DFT results

Q: What does r2SCAN+rVV10 give for OsLa6SrBr12 [R-3]?
A: The E_form is -1.96 eV/atom.

Q: What does DFT (r2SCAN) give for PtMo4Ta5 [P4/mmm]?
A: The E_form is -0.28 eV/atom.

Task: estimate the r2SCAN+rVV10 result for C3H7NO5 [P21/c].
Answer: E_form -0.84 eV/atom

Q: What does r2SCAN+rVV10 give for Tl3Na2Br5 [C2/m]?
A: The E_form is -1.26 eV/atom.

Q: What does r2SCAN+rVV10 give for TlBr4 [C2/m]?
A: The E_form is -0.41 eV/atom.

Q: What does r2SCAN+rVV10 give for Ba3Se2S [Immm]?
A: The E_form is -2.41 eV/atom.

Q: What does DFT (r2SCAN) give for RbCs2AsO4 [Imm2]?
A: The E_form is -1.82 eV/atom.

Task: estimate the DFT (r2SCAN) result for Pd2CuTe2 [Ibam].
Answer: E_form -0.21 eV/atom